Computed values

When a Ga vacancy near the SiO$_2$ interface on both polar faces of Al$_{0.25}$Ga$_{0.75}$N (1.2 Å into the Al0.25Ga0.75N from interface 2, the N face, (000-1), of Al0.25Ga0.75N against SiO2, at a site bonded to 4 N) is calculated with HISS (remark: one site in one model; includes a wider rearrangement of the stack; not converged with the cell's size; the same calculation in HSE06 missed its lab check), the transition level above valence band of Al0.25Ga0.75N (+2/+1) is 2.19 eV. When N_O near the Al$_2$O$_3$/Al$_{0.25}$Ga$_{0.75}$N(0001) interface (2.8 Å into the amorphous Al2O3 from interface 1, the Ga face, (0001), of Al0.25Ga0.75N against Al2O3, at a site bonded to 4 Al) is calculated with hybrid DFT (HSE06) (remark: one site in one model; a metastable level; includes a wider rearrangement of the stack; its depth differs with its charge; this method missed its lab check), the transition level above valence band of Al0.25Ga0.75N (+1/0) is 2.28 eV, the transition level below conduction band of Al0.25Ga0.75N (+1/0) is 1.43 eV, the transition level above valence band of amorphous Al2O3 (+1/0) is 2.73 eV and the transition level below conduction band of amorphous Al2O3 (+1/0) is 2.71 eV.